With LDA, we obtain for Bi$_2$KNbO$_6$ [R3, no. 146] an average volume per atom of 15.0 Å3/atom.
Calculations on HgRb$_2$Se$_2$ [C2/m, no. 12] with r²SCAN yield a ⟨d$_{NN}$⟩ (Rb site, 8-fold coordination) of 3.669 Å.
With SevenNet-0 (machine-learned potential), we obtain for Br$_6$GaY [Fm$\bar{3}$m, no. 225] a formation energy of -1.35 eV atom⁻¹.
With rVV10, we obtain for C$_{10}$H$_{24}$Cu$_2$N$_4$O$_8$ [P$\bar{1}$, no. 2] (at 2 GPa) (remark: not the ground state; doubtful: two programs disagree under rVV10) an effective mass of electrons of 3.01 m₀.